DFT results

Mo(CH2CHCHCH2) adsorbed on the Mo(110) surface precovered with 8.0 × 10^14 O atoms/cm², supercell area of 1.12 nm² | rev-vdW-DF2 | shortest bond from adsorbate Mo to surface Mo: 2.49 angstrom | longest Mo-C bond length in the adsorbate: 2.32 angstrom | r(C–C) within the adsorbate: 1.42 angstrom